HSE06 on r2SCAN geometries gives an In atom (neighbours O at 2.09, 2.12, 2.13, 2.18 and 2.27 Å; nearest metal Ga at 3.06 Å; 4.82 Å from the defect) at an O vacancy (charge +1; the missing O was bonded to 3 In and 1 Zn; nearest metals In at 1.8 Å, Zn at 1.9 Å, In at 2.5 Å, In at 2.6 Å and Ga at 3.5 Å) in amorphous InGaZnO4 (remark: not checked against measurements; a learned potential made the glass; this method's Ga and In couplings were 30 to 70% too small in two measured radicals; the isotropic part lacks core polarization; this form is never the stable one in HSE06) an isotropic ¹¹⁵In hyperfine coupling of 40.8 MHz, a principal ¹¹⁵In hyperfine value (smallest in size) of 39.3 MHz, a principal ¹¹⁵In hyperfine value (middle in size) of 39.5 MHz and a principal ¹¹⁵In hyperfine value (largest in size) of 43.5 MHz.

r²SCAN predicts that an In atom (neighbours O at 2.05, 2.08 and 2.10 Å; H at 2.24 Å; nearest metal In at 2.97 Å; 2.11 Å from the defect) at an O vacancy holding one H (charge 0; as H on metal; the missing O was bonded to 2 In and 2 Zn; nearest metals Zn at 1.9 Å, Zn at 2.1 Å, In at 2.1 Å, In at 2.3 Å and In at 3.7 Å) in amorphous In-Ga-Zn oxide (In:Ga:Zn = 5:1:6) (remark: not checked against measurements; a learned potential made the glass; this method's Ga and In couplings were 30 to 70% too small in two measured radicals; the isotropic part lacks core polarization; this form is never the stable one in HSE06) has an isotropic ¹¹⁵In hyperfine coupling of 1110 MHz, a principal ¹¹⁵In hyperfine value (smallest in size) of 1051 MHz, a principal ¹¹⁵In hyperfine value (middle in size) of 1055 MHz and a principal ¹¹⁵In hyperfine value (largest in size) of 1224 MHz.

LAK on r2SCAN geometries predicts that an In atom (neighbours O at 2.06, 2.09, 2.10, 2.32 and 2.41 Å; nearest metal Ga at 3.03 Å; 2.15 Å from the defect) at an O vacancy (charge +1; the missing O was bonded to 3 In; nearest metals In at 2.0 Å, In at 2.1 Å, In at 2.5 Å, Zn at 3.4 Å and Ga at 3.5 Å) in amorphous In-Ga-Zn oxide (In:Ga:Zn = 2:3:1) (remark: not checked against measurements; a learned potential made the glass; the isotropic part lacks core polarization; this form is never the stable one in HSE06) has an isotropic ¹¹⁵In hyperfine coupling of 853 MHz, a principal ¹¹⁵In hyperfine value (smallest in size) of 819 MHz, a principal ¹¹⁵In hyperfine value (middle in size) of 823 MHz and a principal ¹¹⁵In hyperfine value (largest in size) of 917 MHz.

LAK on r2SCAN geometries predicts that an In atom (neighbours O at 2.08, 2.08, 2.09, 2.16 and 2.27 Å; nearest metal Zn at 2.96 Å; 4.05 Å from the defect) at interstitial H (charge 0; as H on metal; nearest metals Zn at 1.8 Å, Ga at 2.5 Å, Ga at 2.9 Å, Ga at 3.0 Å and Ga at 3.1 Å) in amorphous In-Ga-Zn oxide (In:Ga:Zn = 1:2:1) (remark: a learned potential made the glass; the isotropic part lacks core polarization; this form is never the stable one in HSE06) has an isotropic ¹¹⁵In hyperfine coupling of -18.7 MHz, a principal ¹¹⁵In hyperfine value (smallest in size) of -18.0 MHz, a principal ¹¹⁵In hyperfine value (middle in size) of -18.7 MHz and a principal ¹¹⁵In hyperfine value (largest in size) of -19.4 MHz.